DFT results

formula & space group & case & functional & remark & result \\
\hline
oxygen vacancy in amorphous indium–gallium–zinc oxide (In:Ga:Zn atomic ratio 4:2:3) & - & structure 4, 168 atoms per cell & HSE06 (relaxed in HSE06) + transition-state theory with r2SCAN prefactors & a learned potential made the glass; not checked against measurements & log10 of the defect diffusion coefficient in cm²/s for charge state +2 at 100 °C -18.7; log10 of the defect diffusion coefficient in cm²/s for charge state +2 at 200 °C -15.2; log10 of the defect diffusion coefficient in cm²/s for charge state +2 at 300 °C -12.9; log10 of the defect diffusion coefficient in cm²/s for charge state +2 at 400 °C -11.3 \\
CdSe & P6_3mc & beryllium on a cadmium site at an I2-type (0001) stacking fault, defect charge of 0 & r2SCAN (VASP) & - & relaxation volume at a bulk-like site far from the fault plane -29.4 Å^3 \\
the gas-phase dissociative ionization e⁻ + tBu-dad → (CH3)3CNCHCHN + tBu⁺ + 2 e⁻ & - & parent molecule: 1,4-di-tert-butyl-1,4-diazabutadiene & ωB97M-V//ωB97X-D3(BJ) & - & 0 K thermochemical limit for the reaction 9.78 eV \\
gas-phase electron-impact dissociative ionization e + CHF2CN → CHF2⁺ + CN + 2e & - & parent molecule: difluoroacetonitrile & ωB97M-V//ωB97X-D3(BJ) & - & 0 K thermochemical limit for the reaction 13.66 eV \\
4H-SiC & P63mc & Fe on Si's site, 4H polytype, charge +1, spin 3/2, on the hexagonal site of Si, about C3v symmetry, nucleus: Si with 4 C at 1.87 to 1.89 Å, 3.13 Å from the atom with the most spin, mean of 3 alike & DD-PBE0 on HSE06 geometries & the ground state is unsure; the isotropic part lacks core polarization & isotropic HFCC of ²⁹Si -11.5 MHz; ²⁹Si dipolar hyperfine coupling T (A∥ = a_iso + 2T) -1.30 MHz \\
Xe + Ba system (two neutral atoms in free space) & - & lowest-lying state found, classical elastic scattering, repulsive part of the interaction, vs. relative kinetic energy & scalar-relativistic MP2 & not checked against measurements & momentum-transfer cross section at 100 eV 7.20 Å²; momentum-transfer cross section at 300 eV 4.25 Å² \\
gaseous GaMe2(NHMe) & - & name: dimethyl(methylamido)gallium & PBE0-D3(BJ)//ωB97X-D3(BJ) & - & vertical IE 8.30 eV \\
single rhodium adatom on a bare AlN(10-10) surface & - & - & transition-state theory on rev-vdW-DF2 with r2SCAN+rVV10's prefactor & the same calculation in r2SCAN+rVV10 missed its lab check on barriers & hopping rate per path in the easiest direction at 25 °C 30000 s⁻¹; hopping rate per path in the easiest direction at 100 °C 1.2e+06 s⁻¹; hopping rate per path in the easiest direction at 250 °C 7.2e+07 s⁻¹; hopping rate per path in the easiest direction at 400 °C 7.2e+08 s⁻¹ \\
gas-phase dissociative electron attachment e⁻ + TaCl5(NHMe2) → TaCl4(NHMe2) + Cl⁻ & - & - & ωB97M-V//ωB97X-D3(BJ) & not checked against measurements & 0 K thermochemical limit for the reaction -0.03 eV \\
P + Zr system (two neutral atoms in free space) & - & lowest state found, referenced to the free atoms & scalar-relativistic ωB97M-V & not checked against measurements & pair potential V(r) at r = 1.1 Å 72.64 eV; pair potential V(r) at r = 1.2 Å 46.30 eV; pair potential V(r) at r = 1.3 Å 29.48 eV; pair potential V(r) at r = 1.4 Å 18.32 eV; pair potential V(r) at r = 1.5 Å 10.48 eV; pair potential V(r) at r = 1.6 Å 5.145 eV \\
polar dissociation of an isolated VO(OH) molecule to VO⁺ and OH⁻ by electron impact & - & - & PBE0-D3(BJ)//ωB97X-D3(BJ) & not checked against measurements & 0 K thermochemical limit for the reaction 10.14 eV \\
polar orthorhombic (Pca21) ZrO2 with La on 6.25% of the cation sites and F on 3.12% of the anion sites & - & stress-free, one quasi-random Zr30La2O62F2 cell & r2SCAN+rVV10 & - & cell volume divided by the number of cation sites 34.75 Å^3; d_polar, anion average, referenced to fluorite sites 0.274 angstrom \\
gas-phase reaction SnCl2(OiPr)2 → SnCl(OiPr)2 + Cl & - & - & ωB97M-V//PBE0-D3(BJ) & - & bond dissociation enthalpy at 298 K 365.1 kJ mol⁻¹; Gibbs free energy change of the reaction at 298 K and 1 bar 319 kJ mol⁻¹; Gibbs free energy change of the reaction at 500 K and 1 bar 287 kJ mol⁻¹; Gibbs free energy change of the reaction at 700 K and 1 bar 255 kJ mol⁻¹ \\
amorphous In-Ga oxide (In:Ga = 1:1) & - & 13 non-hydroxyl O atoms (those within 4 Å of the defect) at interstitial H (charge -1; as a hydroxyl; nearest metals Ga at 2.5 Å, In at 2.6 Å, Ga at 2.8 Å, In at 3.2 Å and In at 3.3 Å) & r2SCAN & not checked against measurements; a learned potential made the glass; metals trap two of the electrons, and in HSE06 such forms are almost never as stable as charge +1; without the cell's charged background, about 0.2 eV higher per unit of positive charge & mean initial-state chemical shift in O 1s binding energy with respect to the same sites in the defect-free host -0.06 eV \\
HfO2/Ge(001) interface & - & model's 5 O atoms bonded to one Ge and one Hf in the amorphous HfO2 in a stack & PBEsol on HSE06 geometries & atoms' shifts narrowly missed their lab check; one small model of the interface & average initial-state binding-energy shift ΔEB of the O 1s level from its mean in the interior of the amorphous HfO2 0.46 eV; lowest initial-state contribution to the oxygen 1s chemical shift from the mean peak position inside the amorphous HfO2 0.23 eV; max. initial-state O 1s BE shift (vs. mean BE inside the a-HfO2) 0.72 eV \\
gaseous NbF2Cl2 & - & name: dichlorodifluoroniobium & B2GP-PLYP-D3(BJ)//ωB97X-D3(BJ) & not checked against measurements & vertical IE 8.27 eV; adiabatic IP 7.94 eV; vertical electron affinity (VEA) 1.22 eV \\
amorphous WO3 with 4.1 OH/nm² (model of the native oxide on W) & - & full inhibitor layer of 3-hexyne (bound by hexyne + H* → C6H11*), 1.46 nm² supercell, coverage of 2.7 molecules/nm² & rev-vdW-DF2//r2SCAN+rVV10 & r2SCAN+rVV10 missed its lab check on layers' densities and losses; one patch of a glass that a learned potential made & mean ΔE_rxn per molecule -1.59 eV; ΔE for re-adding the most weakly bound molecule to the layer -1.27 eV \\
polar orthorhombic (Pca21) ZrO2 with Gd on 3.12% of the cation sites and Ta on 3.12% of the cation sites & - & stress-free, one quasi-random Zr30GdTaO64 cell, uniform polarization reversal with oxygen crossing the cation planes, through Pbcm & HSE06 on r2SCAN+rVV10 geometries & not checked against measurements & ferroelectric switching barrier 162.6 meV per formula unit \\
amorphous InGaO_x (In/Ga = 3/1) & - & O atom (bonded to 3 In at 2.05 to 2.13 Å), non-defective cell, melt-quench realization 4 & r2SCAN with semicore states & such values missed their lab check; a learned potential made the glass & ¹⁷O quadrupolar coupling constant C_Q 5.64 MHz \\
Si(100)-(2×1), with one H on each dimer atom & - & etch step (*Si)2(*SiH)SiF + HF(g) + HF(g) → (*Si)2SiF2 + *SiH2 + HF(g) (HF breaking the Si-Si dimer bond, with a second HF as the proton's relay), 1.18 nm² cell & HSE06-D3(BJ)//r2SCAN+rVV10 & not checked against measurements; a better way to the gas may need less; other bonds change too; the product probably lies well above its usual form & desorption energy of the gaseous reaction product 0.34 eV \\
GaHfPd & P-62c & after r2SCAN structural relaxation & r2SCAN+SOC & - & product of bulk resistivity and electron mean free path for current along a, with constant mean free path 99.8 ×10⁻¹⁶ Ω m²; ρ₀λ product along c (constant mean free path approximation) 18.8 ×10⁻¹⁶ Ω m²; ratio λ/⟨σ⟩ of mean free path to direction-averaged conductivity (constant λ) 41.0 ×10⁻¹⁶ Ω m² \\
a free-standing (100) film of 6 cation layers cut from monoclinic (P21/c) HfO2 & - & 1×2 cell, bare & HSE06 on r2SCAN+rVV10 geometries & this method missed its lab check; the k-mesh can miss a band edge & ionisation potential from the bulk valence band maximum averaged over the two faces 8.67 eV \\
gas-phase reaction Sc(N(CH3)2)3 → Sc(CH3NCH2)(N(CH3)2) + HN(CH3)2 & - & - & ωB97M-V//PBE0-D3(BJ) & not checked against measurements & reaction enthalpy at 298 K 245.0 kJ mol⁻¹ \\
SeZn & F-43m & Shockley partial with its Burgers vector at 30° to the dislocation line, b = 1/6⟨112⟩, ξ ∥ ⟨110⟩, (111) glide plane, most favourable core geometry identified, periodic array of dipoles with cores spaced 19 Å & dielectric-dependent r2SCAN hybrid on r2SCAN geometries & the same calculation in HSE06 missed its lab check & highest occupied level relative to the bulk VBM, over both cores (bulk band gap 2.83 eV) 0.63 eV; energy of the lowest empty state with respect to the top of the bulk valence band, taken over both cores, at a bulk energy gap of 2.83 eV 2.69 eV \\